Computed values

formula, symmetry, method, electron mass (along a) [m_e], electron mass (along b) [m_e], electron mass (along c) [m_e]
orthorhombic CsK2HgCl5 (cesium potassium mercury chloride), #71, r2SCAN+rVV10, 0.50, 0.82, 1.3